{"compound": "Cu interstitial at the (11-22) twin boundary in WC-type TaN", "system": "Γ = 1/0.84 atoms/nm²", "method": "r2SCAN", "remark": "not checked against measurements", "ground-state-site segregation energy from an interstitial site in bulk TaN (negative if energetically favourable) [eV]": -7.62}